Task: estimate the PET-OMat-S+D3(BJ) (machine-learned potential) result for Sr2Ca6Si3Ge (Pm).
Answer: polycrystalline transverse sound velocity 2.863 km/s and θD from elastic constants 311.7 K